First-principles data

Within r²SCAN on HSE06 geometries, Co on Zr's site in monoclinic ZrO2 (space group P21/c) (charge +2, spin 5/2, about C1 symmetry, nucleus: O with 1 Co at 2.18 Å and 2 Zr at 2.25 to 2.30 Å, 2.18 Å from the atom with the most spin) (remark: a lower, rearranged state exists; the ground state is unsure) is found to have a ¹⁷O quadrupole coupling constant of -12.9 MHz and a spin density integrated over the atom's Voronoi cell of 0.938 electrons.

A complex of carbon at the oxygen position and silicon at the aluminum position in alpha-Al2O3 (charge 0, spin 1/2, about C1 symmetry, nucleus: O with 3 Al at 1.88 to 1.98 Å and 1 Si at 1.92 Å, 2.66 Å from the atom with the most spin) was studied in r²SCAN on HSE06 geometries, where its ¹⁷O quadrupole coupling constant equals 2.96 MHz and its spin density integrated over the atom's Voronoi cell equals 0.025 electrons.

Within HSE06, F on O's site next to In on Hf's site in monoclinic HfO2 (space group P21/c) (charge +1, spin 1/2, on the O site with 3 Hf at a mean 2.08 Å, about C1 symmetry, nucleus: O with 3 Hf at 2.04 to 2.19 Å, 2.77 Å from the atom with the most spin) (remark: the sign means little, as η is near 1) is found to have a ¹⁷O quadrupole coupling constant of -1.46 MHz and a η of 0.95.

Within r²SCAN on HSE06 geometries, Re on Ti's site in tetragonal SrTiO3 (space group I4/mcm) (charge +1, spin 1, about C1 symmetry, nucleus: O with 1 Ti at 1.97 Å, 1 Re at 1.98 Å and 2 Sr at 2.72 to 2.73 Å, 1.98 Å from the atom with the most spin) (remark: some of the distortion may be the host's own) is found to have a ¹⁷O quadrupole coupling constant of -3.17 MHz and a spin density integrated over the atom's Voronoi cell of 0.105 electrons.

Within r²SCAN on HSE06 geometries, a complex of lanthanum at the zirconium position and scandium at the hafnium position in ordered Hf0.5Zr0.5O2 (space group Pc, #7) (polar orthorhombic phase, Hf and Zr in alternate (001) planes, charge -1, spin 1/2, about C1 symmetry, nucleus: O with 2 Zr at 2.04 to 2.17 Å and 1 Hf at 2.14 Å, 4.64 Å from the atom with the most spin) (remark: this charge is never the stable one) is found to have a ¹⁷O quadrupole coupling constant of 1.11 MHz and a spin density integrated over the atom's Voronoi cell of 0.023 electrons.

A complex of calcium at the yttrium position and fluorine at the oxygen position in cubic Y2O3 (space group Ia-3, #206) (charge +1, spin 1/2, on the Y site with 6 O at a mean 2.28 Å, about C1 symmetry, nucleus: O with 4 Y at 2.24 to 2.34 Å, 2.84 Å from the atom with the most spin) was studied in r²SCAN on HSE06 geometries (remark: the sign means little, as η is near 1), where its ¹⁷O quadrupole coupling constant equals -1.39 MHz.

A complex of hafnium at the silicon position and an interstitial copper atom in quartz (SiO2) (space group P3221, #154) (charge +2, spin 1/2, about C1 symmetry, nucleus: O with 2 Si at 1.65 to 1.66 Å and 1 Cu at 2.24 Å, 2.24 Å from the atom with the most spin) was studied in HSE06 (remark: the sign means little, as η is near 1), where its ¹⁷O quadrupole coupling constant equals -4.60 MHz and its η equals 0.94.

A complex of zinc at the indium position and zirconium at the indium position in bixbyite In2O3 (space group Ia-3, #206) (charge +1, spin 1/2, on the In site with 6 O at a mean 2.19 Å and the In site with 6 O at a mean 2.19 Å, about C1 symmetry, nucleus: O with 3 In at 2.17 to 2.27 Å, with the most spin) was studied in r²SCAN on HSE06 geometries, where its ¹⁷O quadrupole coupling constant equals -10.9 MHz and its spin density integrated over the atom's Voronoi cell equals 0.721 electrons.

A complex of phosphorus at the silicon position and yttrium at the zirconium position in zircon (ZrSiO4) (charge +1, spin 1/2, about Cs symmetry, nucleus: O with 1 Si at 1.63 Å and 2 Zr at 2.15 to 2.27 Å, 2.72 Å from the atom with the most spin, mean of 2 alike) was studied in r²SCAN on HSE06 geometries, where its ¹⁷O quadrupole coupling constant equals -2.31 MHz and its spin density integrated over the atom's Voronoi cell equals 0.049 electrons.

A complex of calcium at the gallium position and an oxygen vacancy defect in monoclinic Ga2O3 (charge +3, spin 1, on the Ga site with 4 O at a mean 1.84 Å and the O site with 3 Ga at a mean 1.91 Å, about C1 symmetry, nucleus: O with 2 Ga at 1.91 to 2.07 Å and 1 Ca at 2.37 Å, with the most spin, mean of 2 alike) was studied in r²SCAN on HSE06 geometries, where its ¹⁷O quadrupole coupling constant equals -10.7 MHz and its spin density integrated over the atom's Voronoi cell equals 0.748 electrons.

A complex of nitrogen at the oxygen position and an oxygen vacancy defect in cubic MgO (space group Fm-3m, #225) (charge 0, spin 1/2, about C2v symmetry, nucleus: O with 6 Mg at 2.09 to 2.14 Å, 2.09 Å from the atom with the most spin) was studied in r²SCAN on HSE06 geometries, where its ¹⁷O quadrupole coupling constant equals -0.53 MHz and its spin density integrated over the atom's Voronoi cell equals 0.023 electrons.

Within r²SCAN on HSE06 geometries, Cu on Zn's site next to S on O's site in wurtzite ZnO (space group P63mc) (charge +2, spin 1/2, about C1 symmetry, nucleus: O with 4 Zn at 1.94 to 1.98 Å, 4.84 Å from the atom with the most spin) is found to have a ¹⁷O quadrupole coupling constant of 0.81 MHz and a spin density integrated over the atom's Voronoi cell of 0.017 electrons.

Within r²SCAN on HSE06 geometries, a complex of boron at the silicon position and nitrogen at the oxygen position in hafnon (HfSiO4) (charge -1, spin 1/2, about Cs symmetry, nucleus: O with 1 Si at 1.62 Å and 2 Hf at 2.11 to 2.25 Å, 2.88 Å from the atom with the most spin, mean of 2 alike) (remark: the sign means little, as η is near 1) is found to have a ¹⁷O quadrupole coupling constant of 2.30 MHz.

Rh on Ti's site in rutile TiO2 (space group P42/mnm) (charge +1, spin 1, about Cs symmetry, nucleus: O with 2 Ti at 1.95 to 1.96 Å and 1 Rh at 1.99 Å, 1.99 Å from the atom with the most spin) was studied in r²SCAN on HSE06 geometries, where its ¹⁷O quadrupole coupling constant equals -3.87 MHz and its spin density integrated over the atom's Voronoi cell equals 0.069 electrons.

Within r²SCAN on HSE06 geometries, a complex of nitrogen at the oxygen position and nitrogen at the oxygen position in tetragonal GeO2 (charge 0, spin 1, about C2h symmetry, nucleus: O with 3 Ge at 1.88 to 1.90 Å, 2.47 Å from the atom with the most spin, mean of 2 alike) is found to have a ¹⁷O quadrupole coupling constant of 7.38 MHz and a spin density integrated over the atom's Voronoi cell of 0.003 electrons.